DFT results

Crystal, System, Functional, Remark, Result
low-density amorphous structure of InGaZnO₄ at 5.24 grams per cubic centimetre, interstitial H (charge 0; with a neutral H atom or a hole on O), LAK on r²SCAN geometries, not checked against measurements; a learned potential made the glass; such forms are almost never the stable ones; some sites ionize in HSE06, "mean overall electron spin resonance rms line width due to In, Ga and H hyperfine structure across 7 sites 20.9 mT; σ of the entire EPR pattern (In, Ga and H hfs), min of 7 sites 14.7 mT; rms width of the whole ESR spectrum from In, Ga and H hyperfine splittings (largest of 7 sites) 34.9 mT; site-to-site scatter (1σ, 7 sites) in the standard deviation of the entire EPR pattern arising from In, Ga and H hyperfine interactions 6.5 mT"
N₂ adsorbed on the α-cristobalite SiO₂ (101) surface (4.9 single silanols nm⁻²), "coverage 0.61 per nm², intact", ωB97M-V//r²SCAN+rVV10, the same calculation in r2SCAN+rVV10 missed its lab check, adsorption energy (negative if bound) -0.17 eV